First-principles data

## single Ga atom on unsupported 1H-phase WS2 monolayer with a W vacancy and three of the S atoms bonded to it also missing, cut from the upper face, activated state for permeation through the membrane
r²SCAN+rVV10 results
shortest gallium–sulfur distance: 2.54 Å